Calculated properties

Task: estimate the r2SCAN result for Tl₂BaO₄ (#63).
Answer: d_max from Ba to its first coordination shell 2.994 angstrom

Q: What does HSE06 give for CaBaNH (#186) (+2.4% strain along the [0001] axis, no transverse cell relaxation) (remark: doubtful: two programs disagree under PBEsol)?
A: The d_max from Ba to its first coordination shell is 2.708 angstrom.

Task: estimate the PBEsol result for NbScBa₂O₆ (#38).
Answer: d_max from Ba to its first coordination shell 3.059 angstrom

Q: What does r2SCAN give for orthorhombic BaSiO₃ (-1.2% isotropic strain within the (001) plane)?
A: The d_max from Ba to its first coordination shell is 3.023 angstrom and the ε⊥ (normal to the (001) plane) is 1.101 %.

Q: What does HSE06 give for Ga₂BaB₂O₇ (#63) (-4.5% isotropic strain within the (001) plane)?
A: The d_max from Ba to its first coordination shell is 2.675 angstrom and the ε⊥ (normal to the (001) plane) is 3.601 %.

Task: estimate the PBEsol result for Ti₃SrBa₂O₉ (#38) (-1.5% isotropic strain within the (010) plane).
Answer: d_max from Ba to its first coordination shell 2.877 angstrom and ε⊥ (normal to the (010) plane) 0.762 %

Task: estimate the HSE06 result for BaCu2SiSe4 (I222).
Answer: d_max from Ba to its first coordination shell 3.403 angstrom

Q: What does r2SCAN give for Nb₂BaO₆ (#51) (+1.2% isotropic strain within the (001) plane)?
A: The d_max from Ba to its first coordination shell is 2.882 angstrom and the ε⊥ (normal to the (001) plane) is -0.834 %.